baddeleyite-type hafnium dioxide, lutetium dopant on a hafnium site neighboring a titanium dopant on a hafnium site, charge +2, spin 3/2, about C1 symmetry, nucleus: Ti with 7 O at 1.83 to 2.21 Å, part of the defect, 2.12 Å from the atom with the most spin
functional: HSE06 hybrid DFT
remark: transition-metal guests' couplings missed their lab check; much of the isotropic part may be the PAW potential's error; the orbital term is left out, and may be large
⁴⁷Ti hyperfine matrix eigenvalue with the smallest absolute value: 1.88 MHz
⁴⁷Ti hyperfine matrix eigenvalue with the second-largest absolute value: 2.01 MHz
⁴⁷Ti hyperfine matrix eigenvalue with the largest absolute value: 2.09 MHz
a<sub>iso</sub>^core(⁴⁷Ti): -0.99 MHz

tetragonal strontium titanium oxide (space group I4/mcm, tetragonal), technetium dopant on a titanium site, charge -1, spin 1, about C2h symmetry, nucleus: Ti with 6 O at 1.87 to 2.00 Å, 3.88 Å from the atom with the most spin, mean of 2 alike
functional: HSE06 hybrid DFT
remark: hardly checked against measurements for such a metal; some of the distortion may be the host's own
⁴⁷Ti hyperfine matrix eigenvalue with the smallest absolute value: -0.04 MHz
⁴⁷Ti hyperfine matrix eigenvalue with the second-largest absolute value: 0.29 MHz
⁴⁷Ti hyperfine matrix eigenvalue with the largest absolute value: -1.49 MHz
a<sub>iso</sub>^core(⁴⁷Ti): -1.41 MHz

rutile titania, platinum dopant on a titanium site, charge -1, spin 1/2, about D2h symmetry, nucleus: Ti with 6 O at 1.88 to 1.99 Å, 3.58 Å from the atom with the most spin, mean of 4 alike
functional: HSE06 hybrid DFT
remark: hardly checked against measurements for such a metal; much of the isotropic part may be the PAW potential's error; the orbital term is left out, and may be large
⁴⁷Ti hyperfine matrix eigenvalue with the smallest absolute value: 3.50 MHz
⁴⁷Ti hyperfine matrix eigenvalue with the second-largest absolute value: 3.80 MHz
⁴⁷Ti hyperfine matrix eigenvalue with the largest absolute value: 8.00 MHz
a<sub>iso</sub>^core(⁴⁷Ti): 5.02 MHz

hafnium zirconate (space group Pc, monoclinic), fluorine dopant on an oxygen site neighboring a titanium dopant on a hafnium site, polar orthorhombic phase, Hf and Zr in alternate (001) planes, charge 0, spin 1/2, on the O site with 2 Hf and 1 Zr at a mean 2.11 Å, about C1 symmetry, nucleus: Ti with 6 O at 2.02 to 2.43 Å and 1 F at 2.15 Å, part of the defect and with the most spin
functional: HSE06 hybrid DFT
remark: transition-metal guests' couplings missed their lab check; much of the isotropic part may be the PAW potential's error; the orbital term is left out, and may be large
⁴⁷Ti hyperfine matrix eigenvalue with the smallest absolute value: 24.7 MHz
⁴⁷Ti hyperfine matrix eigenvalue with the second-largest absolute value: 32.9 MHz
⁴⁷Ti hyperfine matrix eigenvalue with the largest absolute value: 82.6 MHz
a<sub>iso</sub>^core(⁴⁷Ti): 62.2 MHz